DFT results

At the r2SCAN meta-GGA level, Ag₃AsO₄ in P1̄ shows a lattice parameter a of 4.986 Å, a cell parameter along the b axis of 5.643 Å and a c of 9.651 Å.
At the r2SCAN meta-GGA level, a phosphorus dopant on a nitrogen site (site 3 of 4) in Ta₂Nb₅N₇ in P6̄m2 (14.3% P-doped) shows a lattice parameter a of 2.989 Å, a c of 20.78 Å, an average nearest-neighbor distance at the 6-coordinate dopant site of 2.475 Å and a relative change in volume per atom of 5.947 %.
At the r2SCAN meta-GGA level, a zinc dopant on a copper site in CsK₄CuO₂Se in P4/mmm (1 in every 4 substituted) shows a lattice parameter a of 5.322 Å, a c of 9.362 Å, an average nearest-neighbor distance at the 2-coordinate dopant site of 1.763 Å and a relative change in volume per atom of 1.261 %.
According to r2SCAN meta-GGA, Ca3Pt7Zn2 in C2/m has a lattice parameter a of 9.464 Å, a cell parameter along the b axis of 5.465 Å and a c of 8.989 Å.
At the DFT (PBEsol) level, a nitrogen dopant on an oxygen site (4-fold site) in Ca₂ScMoO₆ in C2/m (16.7% N-doped) shows a lattice parameter a of 9.620 Å, a cell parameter along the b axis of 5.639 Å, a c of 5.605 Å, an average nearest-neighbor distance at the 2-coordinate dopant site of 2.047 Å and a relative change in volume per atom of 2.744 %.
According to DFT (PBEsol), Sc2MnCo3 in P-3m1 has a lattice parameter a of 4.217 Å, a c of 5.183 Å, a mass density of 6.692 g/cm³, a mean nearest-neighbor separation of 2.513 Å and an average nearest-neighbor distance around Mn (CN = 8) of 2.575 Å.
At the r2SCAN meta-GGA level, a gold dopant on a palladium site (next to 8 Pd and 4 W) in WPd₇ in I4/mmm (1 in every 28 substituted) shows a lattice parameter a of 3.937 Å, a c of 15.47 Å, an average nearest-neighbor distance at the 12-coordinate dopant site of 2.752 Å and a relative change in volume per atom of 0.566 %.
At the r2SCAN meta-GGA level, a platinum dopant on a copper site in chalcopyrite CuBS₂ (1 in every 8 substituted) shows a lattice parameter a of 5.036 Å, a c of 8.952 Å, an average nearest-neighbor distance at the 4-coordinate dopant site of 2.322 Å and a relative change in volume per atom of 1.005 %.
At the r2SCAN meta-GGA level, BaPt₂Ga₂ in P4/nmm shows a lattice parameter a of 4.494 Å and a c of 10.41 Å.
According to r2SCAN meta-GGA, Sc5Al3N8 in P2/m has a lattice parameter a of 6.128 Å, a cell parameter along the b axis of 3.075 Å and a c of 8.708 Å.
At the r2SCAN meta-GGA level, a chromium dopant on a molybdenum site (next to 6 Se) in a sheet of NbMo₂Se₄Te₂ (1 in every 6 substituted) (remark: doubtful: the cells may differ in a second way, such as a distortion that only some of them made, so their differences needn't come from the stated change) shows a lattice parameter a of 3.375 Å, a cell parameter along the b axis of 17.87 Å, a vertical distance between the top and bottom atoms of 3.908 Å and an areal strain based on area per atom of 0.006 %.
At the HSE06 hybrid DFT level, KLiS in P6₃/mmc shows a lattice parameter a of 4.182 Å, a c of 9.025 Å, a mass density of 1.898 g/cm³, a mean nearest-neighbor separation of 2.711 Å and a minimum distance between any two atoms of 2.414 Å.
According to r2SCAN meta-GGA, a silicon dopant on an indium site (site 3 of 3) in In₄Ga₃AlN₈ in Cmm2 (1 in every 8 substituted) has a lattice parameter a of 6.616 Å, a cell parameter along the b axis of 6.624 Å, a c of 9.412 Å, an average nearest-neighbor distance at the 4-coordinate dopant site of 1.807 Å and a relative change in volume per atom of -2.471 %.
At the r2SCAN meta-GGA level, Y₄P₃Se in I4/mmm shows a lattice parameter a of 5.693 Å and a c of 11.40 Å.
At the r2SCAN meta-GGA level, Pt₈Sn in I4/mmm shows a lattice parameter a of 8.410 Å, a c of 3.994 Å, a mass density of 19.74 g/cm³, a mean nearest-neighbor separation of 2.803 Å and a minimum distance between any two atoms of 2.803 Å.
According to r2SCAN meta-GGA, a vanadium dopant on an aluminum site in beta1-Cu₃Al (1 in every 8 substituted) has a lattice parameter a of 5.790 Å, an average nearest-neighbor distance at the 8-coordinate dopant site of 2.543 Å and a relative change in volume per atom of 0.423 %.
According to r2SCAN meta-GGA, a vanadium dopant on an yttrium site in AlB2-type YB₂ (1 in every 8 substituted) has a lattice parameter a of 3.255 Å, a c of 3.780 Å, an average nearest-neighbor distance at the 12-coordinate dopant site of 2.577 Å and a relative change in volume per atom of -4.803 %.
According to r2SCAN meta-GGA, an oxygen dopant on a phosphorus site (next to 3 Hf and 3 Ti) in Hf₃TiBi₂P₂ in P3m1 (25% O-doped) has a lattice parameter a of 3.732 Å, a c of 13.15 Å, an average nearest-neighbor distance at the 6-coordinate dopant site of 2.363 Å and a relative change in volume per atom of -3.938 %.
At the r2SCAN meta-GGA level, Be₁₂Au in I4/mmm shows a lattice parameter a of 7.321 Å and a c of 4.261 Å.
Experimentally, GdPdIn (P-62m) has a = 7.649, c = 3.886 Å (Fe2P type). According to DFT (PBEsol), GdPdIn in P6̄2m has a lattice parameter a of 7.588 Å, a c of 3.887 Å, a mass density of 9.729 g/cm³, a mean nearest-neighbor separation of 2.862 Å and a minimum distance between any two atoms of 2.751 Å.
At the r2SCAN meta-GGA level, RuCoNi in I4mm shows a lattice parameter a of 2.559 Å, a c of 10.81 Å, a mass density of 10.26 g/cm³, a mean nearest-neighbor separation of 2.505 Å and a minimum distance between any two atoms of 2.477 Å.
At the r2SCAN meta-GGA level, Sr₂Au₂Sb in Immm shows a lattice parameter a of 4.650 Å, a cell parameter along the b axis of 6.728 Å and a c of 8.818 Å.
At the r2SCAN meta-GGA level, Al substituting for In in HfAuIn in P-6m2 (1 in 12) shows a lattice parameter a of 4.663 Å, a c of 3.151 Å, an average nearest-neighbor distance at the 3-coordinate dopant site of 2.554 Å and a relative change in volume per atom of -0.786 %.
According to HSE06 hybrid DFT, an antimony dopant on a selenium site in a sheet of CrSeBr (1 in every 12 substituted) has a lattice parameter a of 3.600 Å, a cell parameter along the b axis of 5.076 Å, a vertical distance between the top and bottom atoms of 5.822 Å, an average nearest-neighbor distance at the 4-coordinate dopant site of 2.724 Å and an areal strain based on area per atom of 0.336 %.